IrGa2 (Cmcm), element: Ga
functional: r2SCAN+rVV10
Ga EFG V_zz: -10.12 10²¹ V/m²
η_Q(Ga): 0.84
⁶⁹Ga quadrupolar coupling constant C_Q: 41.84 MHz
⁶⁹Ga nuclear quadrupole resonance frequency: 23.26 MHz